## cubic RuLuNaH₆ (F4̄3m)
r2SCAN results
VB1–VB2 splitting: 0.00 eV

## orthorhombic MgEuNa₂Sb₂ (Pmc2₁)
r²SCAN+rVV10 results
hole effective density of states (Nv) at 300 K: 1e+20 cm⁻³
energy offset ΔE to the next same-spin valence band: 0.03 eV
separation of the valence-band edges of the two spin channels: 0.93 eV